First-principles data

Task: estimate the MACE-MPA-0 (machine-learned potential) result for CaAu5Pb2 (Immm) (remark: without LO-TO splitting).
Answer: maximum zone-center phonon frequency (no LO-TO splitting) 152 cm^-1

Task: estimate the PET-OMat-S (machine-learned potential) result for SiNiGe (Pnma, #62) (remark: without LO-TO splitting).
Answer: maximum zone-center phonon frequency (no LO-TO splitting) 383 cm^-1

Q: What does PBEsol give for BaNi2Ga5 (Immm, #71) (remark: without LO-TO splitting)?
A: The maximum zone-center phonon frequency (no LO-TO splitting) is 308 cm^-1.

Task: estimate the PET-OMat-S (machine-learned potential) result for Co2Pt3Cu2 (R3m, #160) (remark: without LO-TO splitting).
Answer: maximum zone-center phonon frequency (no LO-TO splitting) 257 cm^-1

Task: estimate the r2SCAN result for K2AlGaS4 (C2, #5) (remark: without LO-TO splitting).
Answer: maximum zone-center phonon frequency (no LO-TO splitting) 492 cm^-1

Task: estimate the HSE06 result for Pt2PbGa2 (P63/mmc, #194) (remark: without LO-TO splitting).
Answer: maximum zone-center phonon frequency (no LO-TO splitting) 193 cm^-1

Q: What does rev-vdW-DF2 give for As4Se2S3 (C2/c, #15) (remark: without LO-TO splitting)?
A: The maximum zone-center phonon frequency (no LO-TO splitting) is 349 cm^-1.

Q: What does PET-OMat-S (machine-learned potential) give for AgTaNbSb3 (I212121, #24) (remark: without LO-TO splitting)?
A: The maximum zone-center phonon frequency (no LO-TO splitting) is 220 cm^-1.